First-principles data

CaPaMo2O8 [#82] | hybrid DFT (HSE06) | calculated electronic band gap: 1.4 eV
BaCa2Ag [Cmcm] | DFT (r2SCAN) | Ba magnetic moment: 0.04 μ_B
C11H8O3 [#15] | r2SCAN+rVV10 | density of states effective mass for electrons: 3.3 m₀ | effective density of states for electrons at T = 300 K: 1.5e+20 per cm³ | CB1–CB2 separation: 0.59 eV | effective hole mass: 9.2 m₀ | m*_DOS,h: 12 m₀ | effective DOS N_v (T = 300 K): 9.8e+20 per cm³
PbBeCrF6 [#1] | r2SCAN+U | absolute local spin moment on Cr including SOC: 3.06 μ_B
SrSnB2S6 [#148] | DFT (r2SCAN) | C11: 102 GPa | C12: 37.8 GPa | C13: 36.5 GPa | C33: 56.7 GPa | C44: 18.2 GPa | C14: 4.8 GPa
Cs13Rb [#148] | DFT (r2SCAN) | V/N: 122 Å3/atom
Cu2ZnB2O6 [#14] | r2SCAN+U | heat of formation: -1.8 eV per atom
ZrVFe [#74] | DFT (r2SCAN) | ρλ figure of merit along the worst transport axis: 13.7 ×10⁻¹⁶ Ω m² | degree of spin polarization of the current: -7 %